First-principles data

monoclinic Ti$_8$C$_6$SbAs in P2/m; r²SCAN; average distance from As to its 6 nearest neighbors 2.822 angstrom; average distance from Sb to its 6 nearest neighbors 2.851 angstrom
monoclinic Ca$_3$Y$_3$AsP$_2$S$_3$ in Cm; HSE; average distance from As to its 6 nearest neighbors 2.867 angstrom; average distance from P to its 6 nearest neighbors 2.829 angstrom